Calculated properties

Q: What does PBEsol give for AlBNP in P3m1?
A: The C$_{33}$ is 392.4 GPa, the C$_{44}$ is 78.07 GPa, the Hill-averaged Poisson ratio is 0.227, the longitudinal sound velocity v$_{l}$ (polycrystalline) is 10.39 km s⁻¹, the transverse sound velocity v$_{t}$ of the polycrystalline aggregate is 6.178 km s⁻¹ and the Debye characteristic temperature from elastic data is 904.0 K.

Task: estimate the LDA result for GaAl3As3Sb in R3m.
Answer: C$_{33}$ 138.2 GPa, C$_{44}$ 34.63 GPa, Hill-averaged Poisson ratio 0.255, Vickers hardness predicted by an empirical model 5.996 GPa, longitudinal sound velocity v$_{l}$ (polycrystalline) 5.275 km s⁻¹ and transverse sound velocity v$_{t}$ of the polycrystalline aggregate 3.023 km s⁻¹